| Compound | System | Theory | Remark | Partial charge of the reacting Ru atom at the transition state from Bader analysis [e] | Partial charge of the reacting Hf atom at the transition state from Bader analysis [e] | Partial charge of the reacting N atom at the transition state from Bader analysis [e] |
|---|---|---|---|---|---|---|
| Ru(0001) (clean surface) | reaction HfCp(NMe2)3 → Hf(C5H5)(NMe2)2* + NMe2* (HfCp(NMe2)3 = (cyclopentadienyl)tris(dimethylamido)hafnium) at a full inhibitor layer of pivalic acid (bound by tBuCOOH → C5H9O2* + ½ H2; 3.8 per nm²), less one molecule per cell,, 1.57 nm² cell | r2SCAN+rVV10 | the inhibitors move aside, over an unknown barrier | 0.14 | 2.27 | -1.08 |